## Ge-III
r2SCAN results
theoretical bandgap: 0.71 eV

## YScSe in P4/nmm, on the lattice of YScTe
r2SCAN results
theoretical bandgap: 0.00 eV

## rhombohedral Al4AgNi2 in R3m
HSE06 results
theoretical bandgap: 0.00 eV

## hexagonal HfSSe in P63mc
r2SCAN+rVV10 results
theoretical bandgap: 1.09 eV

## tetragonal Ba2AsH in P4/nmm
evGW0@r2SCAN results
theoretical bandgap: 1.36 eV

## Cr3Ir in Pm-3n
r2SCAN+rVV10 results
theoretical bandgap: 0.00 eV
lab value: band gap 0 eV (a metal, no gap)

## LaMnNP in P4/nmm
r2SCAN results
theoretical bandgap: 0.00 eV

## ScPd2Ga4 in R-3m, -2% uniaxial strain along [11-20]
HSE06 results
theoretical bandgap: 0.00 eV

## rhombohedral Al6GaP4As3 in R3m
PBEsol0 results
theoretical bandgap: 2.67 eV

## TaNi4Al5 in P4/mmm, +1% biaxial strain in the (001) plane
rMS-RPBEl results
theoretical bandgap: 0.00 eV

## tetragonal MgB2Se4 in I4/m, lattice parameters set to MgB2S4 values
HSE06 results
theoretical bandgap: 1.74 eV

## Si2N2O in Cmc21
r2SCAN results
theoretical bandgap: 5.63 eV